Simulation summary

We ran r2SCAN on HSE06 geometries on a Sb_N center in hexagonal gallium nitride (charge +1, spin 1/2, about C1 symmetry, nucleus: Sb with 4 Ga at 2.40 to 2.48 Å, part of the defect and with the most spin) and found that its quadrupole coupling eQVzz/h of ¹²¹Sb is -662 MHz and its net spin on the atom (in its Voronoi cell) is 0.366 electrons.

When a Sb_Al center in α-alumina (R3̄c) (charge +1, spin 1/2, about C3 symmetry, nucleus: Sb with 6 O at 2.03 to 2.11 Å, part of the defect and with the most spin) is calculated with HSE06 hybrid DFT (remark: this charge is never the stable one), the quadrupole coupling eQVzz/h of ¹²¹Sb is 2.99 MHz, the field-gradient asymmetry η is 0.00, the net spin on the atom (in its Voronoi cell) is 0.337 electrons, the net s spin on the atom (in its PAW sphere) is 0.373 electrons, the net p spin on the atom (in its PAW sphere) is 0.005 electrons and the net d spin on the atom (in its PAW sphere) is -0.003 electrons.

We ran r2SCAN on HSE06 geometries on Sb on N's site in β-Si3N4 (P63/m) (charge +1, spin 1/2, on the N site with 3 Si at a mean 1.74 Å, about Cs symmetry, nucleus: Sb with 3 Si at 2.41 to 2.61 Å and 2 N at 2.69 Å, part of the defect and with the most spin) (remark: this charge is never the stable one) and found that its quadrupole coupling eQVzz/h of ¹²¹Sb is -409 MHz and its net spin on the atom (in its Voronoi cell) is 0.348 electrons.